When the (110) face of Ti7Pt6Cu3N3 (Pm-3m) is calculated with r2SCAN, the WF is 4.0 eV.
When SrTi2RuSb (P4/nmm) is calculated with r2SCAN, the max. atomic moment is 0.45 μ_B, the saturation magnetisation μ_0M_s is 0.00 T, the absolute spin polarisation at the Fermi level is 0.00 % and the magnetic energy difference ΔE = E_other − E_FM (lowest-energy other order) is -21 meV per magnetic atom.
When Ag2Au3Sc5O10 (C2/m) is calculated with r2SCAN, the bulk modulus B is 143 GPa.
When Zr2CO (R-3m) is calculated with r2SCAN, the formation energy from the elements is -2.0 eV atom⁻¹.
When N replacing O (N_O) in Sn2Ta2O7 (P2/c) is calculated with the study of a defect (r2SCAN+rVV10, against HSE06's band edges, with one trapped carrier's self-interaction removed), the defect formation energy E_f (E_F at midgap, most favorable chemical potentials) is 1.93 eV.
When Te on I's site in LiCuI2 (I-42d) is calculated with the study of a defect (r2SCAN, against HSE06's band edges), the defect formation energy E_f (E_F at midgap, most favorable chemical potentials) is 0.63 eV.
We ran r2SCAN+rVV10 on Ge4TeSe3 (R-3m) and found that its elastic shear modulus is 21 GPa and its Young's modulus of elasticity is 51 GPa.
We ran r2SCAN+rVV10 on CsGaC9Te2 (P2/m) and found that its net magnetization is 0.0 μB/atom.